- CuTi (P$\bar{6}$m2): r2SCAN density of states within about 0.2 eV of the Fermi level 1.095 states/eV per atom, mean Fermi velocity 2.872 10⁵ m/s
- YTaO4 (P-4m2): PBEsol hole mass (harmonic mean over directions) 1.398 m_e
- D022 Pt$_{3}$V, -2% uniaxial strain parallel to [110]: MEAM (force field) energy relative to the unstrained cell 4.999 meV/atom, uniaxial stress, positive in tension -5.601 GPa
- ordered Ge$_{0.25}$Si$_{0.75}$O$_{2}$ (C2), biaxial ε$_{∥}$ = -1%, (001) plane: RPBE mean electron mass 0.81 electron masses